DFT results

α-cristobalite SiO2(101) slab with single (Q3) silanols at a coverage of 4.9 nm⁻², Te atom (in C3H9ClSbSiTe; bonded to Si and Sb) of the adsorbed product of the step O-SbCl2* + Te(SiMe3)2 → O-SbCl(Te(SiMe3))* + SiMe3Cl (earlier: SbCl3 binds at O-H and loses Cl as HCl), coverage 0.61 per nm² by r2SCAN+rVV10 (remark: the product may have lower forms) → bond length Te-Si 2.56 Å, bond length Te-Sb 2.80 Å, height above the adsorbate-free surface's top heavy atom 2.4 Å